First-principles data

r2SCAN gives Ce3ZnAlS7 [P63] a VBM offset between the two spin channels of 1.27 eV and a spin splitting between the conduction band edges of 0.55 eV.

r2SCAN+rVV10 gives NaCeSe4 [P4/nbm] a VBM offset between the two spin channels of 0.45 eV and a spin splitting between the conduction band edges of 0.13 eV.

r2SCAN+U gives Na2MnTiF8 (sodium manganese titanium fluoride) [Cmmm, no. 65] a VBM offset between the two spin channels of 2.90 eV and a spin splitting between the conduction band edges of 0.10 eV.

r2SCAN+rVV10 gives In2UCl4F2 [C2/m, no. 12] a VBM offset between the two spin channels of 0.92 eV and a spin splitting between the conduction band edges of 0.56 eV.

r2SCAN+U gives RbCaTiF6 (rubidium calcium titanium fluoride) [Imma, no. 74] a VBM offset between the two spin channels of 3.99 eV and a spin splitting between the conduction band edges of 0.59 eV.

r2SCAN+U gives Yb2Mn2O7 (ytterbium manganese oxide) [Fd-3m, no. 227] a VBM offset between the two spin channels of 0.33 eV and a spin splitting between the conduction band edges of 0.55 eV.

r2SCAN gives Rb2KHgF6 (rubidium potassium mercury fluoride) [P-1, no. 2] a VBM offset between the two spin channels of 0.16 eV and a spin splitting between the conduction band edges of 3.89 eV.

r2SCAN+U predicts that Rb3Co2PaO6 (rubidium cobalt protactinium oxide) [C2/m, no. 12] has a VBM offset between the two spin channels of 0.20 eV and a spin splitting between the conduction band edges of 0.07 eV.

r2SCAN+U predicts that Na2CaCoF6 (sodium calcium cobalt fluoride) [P2_1/c, no. 14] has a VBM offset between the two spin channels of 0.85 eV and a spin splitting between the conduction band edges of 0.58 eV.

r2SCAN+rVV10 predicts that PbEu3I8 (lead europium iodide) [P3m1, no. 156] has a VBM offset between the two spin channels of 2.41 eV and a spin splitting between the conduction band edges of 0.00 eV.

r2SCAN+U predicts that Ta3V(PO4)6 [P1, no. 1] has a VBM offset between the two spin channels of 1.97 eV and a spin splitting between the conduction band edges of 0.53 eV.

r2SCAN+U predicts that In3UCl7 (indium uranium chloride) [Cm, no. 8] has a VBM offset between the two spin channels of 0.19 eV and a spin splitting between the conduction band edges of 1.06 eV.